First-principles data

We ran DFT (r2SCAN) on aluminum at the coincidence-lattice interface of iridium (111) with the nitrogen-terminated (0001) face of WC-type TaN (area per solute 1.02 nm², supercell with 16:13 surface cells, rotation angle 13.9°, in-plane strains in TaN of 2.7% and 2.7%) (remark: not checked against measurements; an idealized interface, with no sites tried inside the TaN; the fracture surfaces are metastable) and found that its ΔE<sub>seg</sub> (free surface) for a solute moving from a bulk Ir substitutional site onto the Ir fracture surface, negative if bound is -0.63 eV.

When an In atom (with a share of the trapped electrons; neighbours O at 2.14, 2.15, 2.23 and 2.41 Å; nearest metal In at 2.85 Å; 4.0 Å from the defect) at interstitial H (charge -1; as a hydroxyl; nearest metals Zn at 2.3 Å, In at 2.5 Å, Zn at 2.5 Å, In at 2.7 Å and In at 3.0 Å) in amorphous indium gallium zinc oxide with an atomic ratio of In:Ga:Zn = 3:1:1 is calculated with LAK on r²SCAN geometries (remark: such values missed their lab check, which had only other elements; a learned potential made the glass; metals trap two of the electrons, and in HSE06 such forms are almost never as stable as charge +1), the C_Q (e²qQ/h) of ¹¹⁵In is -319 MHz and the electric-field-gradient (EFG) asymmetry η is 0.47.

We ran CCSD(T) with measured sublimation enthalpies and rev-vdW-DF2's formation energy of the solid on the reaction Sc(N(CH3)2)3(g) + 3 SiH2I2(g) → ScSi(s) + 2 SiHI3(g) + 3 CH3NCH2(g) + 7/2 H2(g) and found that its enthalpy of reaction at 298 K is 2.19 eV.

We ran r²SCAN on r²SCAN+rVV10 geometries on the reaction Si-N + CH3OH → Si-OCH3 + H-N of one molecule with one Si-N bond in amorphous SiOCN with 11% H (modelled as Si40O40N18C10H14) (at one 1.72 Å bond picked as typical, with the attacked Si bonded to 2 O and 2 N, and the leaving N to 3 Si at angles of 122° and 127° to the bond) (remark: barely checked against measurements; the glass is a bond-switching model; other bonds change too; probably about 0.2 eV too low, to judge by coupled cluster on molecules; the attacked bond doesn't fully break) and found that its transition state energy E<sub>TS</sub> (referenced to the free gas and pristine glass) is 2.81 eV and its energy barrier relative to the most stable pre-reaction complex at the bond is 2.64 eV.

When rutile TiO2 with 2 Ga for Ti and 1 Mo for Ti in 16 formula units (lowest arrangement found, stress-free, space group Cm, the ideal rutile cell's axes a ≤ b, single domain at 0 K and fixed strain) is calculated with DFT (PBEsol) (remark: the same calculation in r2SCAN+rVV10 missed its lab check; functionals disagree on whether it's polar; the cell is polar, so this may be a frozen ferroelectric's response; undoped rutile TiO2 comes out much too soft), the lowest principal value of the static dielectric constant κ is 275, the middle eigenvalue of the static dielectric tensor is 358 and the static dielectric constant ε<sub>s</sub> (largest principal component) is 362.

When adsorbed CCHC(CC)CC on Al/Ru-terminated RuAl(110) is calculated with r²SCAN+rVV10//rev-vdW-DF2 (remark: the same calculation in rev-vdW-DF2 missed its lab check; the slab's lower magnetic state isn't used), the formation energy relative to CH<sub>4</sub>(g) and H<sub>2</sub>(g) is 10.73 eV.

We ran harmonic transition-state theory on rev-vdW-DF2 on the dissociation of adsorbed ScCl<sub>3</sub> into adsorbed ScCl<sub>2</sub> and Cl on CH<sub>3</sub>CH(CH<sub>2</sub>)CH<sub>3</sub>-precovered Al/Sc-terminated Al<sub>3</sub>Sc(111) (3.4 CH<sub>3</sub>CH(CH<sub>2</sub>)CH<sub>3</sub>/nm²) (cell cross-section 1.16 nm^2) (remark: this method missed its lab check on clean surfaces' barriers; the layer rearranges into a higher form than its reference, and a lower one may exist; the saddle has no imaginary mode on a rigid slab; may be too fast, as any rise to the separated fragments isn't counted) and found that its log10(k<sub>1</sub>/s⁻¹), forward step, T = 200 °C is 7.4, its log10(k<sub>1</sub>/s⁻¹), forward step, T = 300 °C is 8.3 and its log10(k<sub>1</sub>/s⁻¹), forward step, T = 400 °C is 8.9.

When Bi on P's site at the In core of the 30° Shockley partial in InP [F-43m] (Burgers vector 1/6⟨112⟩, line along ⟨110⟩, glide plane (111), core structure: glide set, with its core atoms paired along the line, one defect per 16.7 Å of line) is calculated with DFT (r2SCAN), the d<sub>NN</sub>(Bi) at the dislocation core, q = 0 is 2.80 Å, the Löwdin atomic charge of Bi at the dislocation core (defect charge state 0) is -0.05 e, the distance of the lowest-energy site from the dislocation core centre, charge state 0 is 3.6 Å and the excess Voronoi volume of its most stable site in the clean dislocation core, for charge state 0 is 3.9 %.

We ran hybrid DFT (HSE06) on substitutional palladium on the silicon site (PdSi) in 4H-SiC (4H host, defect with net charge +2 on the hexagonal silicon lattice site) (remark: from a small supercell, whose images affect the defect strongly) and found that its d(Pd–C) for the 3 closest C atoms is 2.00 Å, its Pd–C bond-stretching force constant (3 nearest C neighbours) is 7.7 eV/Å², its d(Pd–C) for the 4th nearest C atom is 2.02 Å and its spring constant along the line from palladium to the 4th closest carbon atom is 7.3 eV/Å².

We ran PBEsol on r²SCAN geometries on a tin interstitial defect (Sn<sub>i</sub>) in VN [P-6m2, No. 187] (remark: not checked against measurements; it pushes an atom of V off its site) and found that its dissolution energy of Sn, referenced to bulk Sn is 15.81 eV.

We ran PBE0-D3(BJ) on r²SCAN+rVV10 geometries on the reaction La-O + H2 → La-H + H-O of one molecule with one La-O bond in a-LaAlO<sub>3</sub> (attack on the La of one LaO6 unit, at a 2.22 Å bond selected for a low-lying product, leaving O shared by 3 La at 118° and 127° to that bond) (remark: the same calculation in r2SCAN+rVV10 missed its lab check on reaction energies; a learned potential made the glass; the search is unsure in glasses with a metal; the attacked bond doesn't fully break) and found that its energy of the product minus that of the free molecule plus the empty glass is -0.43 eV.

We ran rev-vdW-DF2 on CH<sub>3</sub>OH* dissociation into CH<sub>2</sub>OH* + H* on the Ir(111) surface at an acac coverage of 3.1 nm⁻² (1.61 nm² cell, acac: acetylacetonate) (remark: this method missed its lab check on clean surfaces' barriers; the layer has a lower arrangement that the search missed; the search may have missed a lower arrangement of the layer; it binds differently on the clean surface; the clean surface's cell may differ in width) and found that its coverage-induced shift of the transition-state energy from its clean-surface value, both relative to the gas phase is 0.89 eV.

When an O atom (bonded to 3 Ga; 3.50 Å from the defect) at interstitial H (charge -1; as a hydroxyl; nearest metals Ga at 2.5 Å, Ga at 2.6 Å, In at 2.8 Å, In at 3.0 Å and In at 3.1 Å) in amorphous InGaO_x (In/Ga = 1/2) is calculated with DFT (r2SCAN) (remark: not checked against measurements; a learned potential made the glass; metals trap two of the electrons, and in HSE06 such forms are almost never as stable as charge +1; includes a lasting rearrangement of the glass; without the cell's charged background, about 0.2 eV higher per unit of positive charge; with the core hole its sign may differ), the initial-state O 1s core-level binding energy shift relative to the O average in the defect-free film is 0.57 eV and the initial-state oxygen 1s core-electron binding energy minus that of the same atom without the defect is -0.22 eV.

We ran hybrid DFT (HSE06) on N on O's site next to a vacancy of Zn in InGaZnO4 [P2/m] (with its cations ordered, on the O site with 3 In + 1 Zn neighbours at a mean 2.12 Å, and after taking an electron on the O site with 2 Ga + 2 Zn neighbours at a mean 1.99 Å, net spin 0 μB at charge +3 and 1 μB at charge +2) (remark: it has rearranged away from the named sites; the same atoms are lower as another defect; such barriers missed their lab check, and real ones can be far lower) and found that its classical activation energy for hole capture at charge +2, from the CC diagram is 0.01 eV.

When a Ga atom (bonded to 4 O; 2.25 Å from the defect) at interstitial H (charge -1; as a hydroxyl; nearest metals Ga at 2.3 Å, In at 2.6 Å, In at 2.8 Å, In at 2.8 Å and Ga at 3.0 Å) in amorphous indium gallium zinc oxide with an atomic ratio of In:Ga:Zn = 3:1:2 is calculated with DFT (r2SCAN) (remark: not checked against measurements; a learned potential made the glass; it may ionize in a larger cell; metals trap two of the electrons, and in HSE06 such forms are almost never as stable as charge +1; without the cell's charged background, about 0.2 eV higher per unit of positive charge; with the core hole its sign may differ), the initial-state Ga 1s core-level binding energy shift relative to the Ga average in the defect-free film is -0.02 eV and the initial-state gallium 1s core-electron binding energy minus that of the same atom without the defect is -0.03 eV.

When substitutional silicon on the hafnium site adjacent to the oxygen self-interstitial (Si<sub>Hf</sub>–O<sub>i</sub>) in HfO<sub>2</sub> [Pca2<sub>1</sub>, No. 29] (charge +1, spin 1/2, about C1 symmetry, nucleus: Hf with 8 O at 2.03 to 2.87 Å, 2.87 Å from the atom with the most spin) is calculated with hybrid DFT (HSE06) (remark: the electron may be partly the host's own; the isotropic part lacks core polarization), the isotropic hyperfine coupling constant of ¹⁷⁷Hf is -0.54 MHz and the ¹⁷⁷Hf dipolar HFC A<sub>dip</sub> (A∥ = A<sub>iso</sub> + 2A_dip) is 1.04 MHz.